DFT results

We ran RPBE ΔSCF on r²SCAN+rVV10 geometries on a surface Ru atom (bonded to 6 Al and 4 Ru, and to Cl of the adsorbate; 0.1 Å above the adsorbate-free surface's top heavy atom; one of 2 alike) beside intact adsorbed SOCl2 on bare RuAl(110) surface (adsorbed at a surface density of 1.00 × 10¹⁴ per cm²) (remark: its lab check passed, but had no case like this; partly dissociated, with a bond stretched by over 18%; at best metastable, as a reacted form is lower) and found that its Ru 3d5/2 CLS relative to the substrate component is 0.09 eV.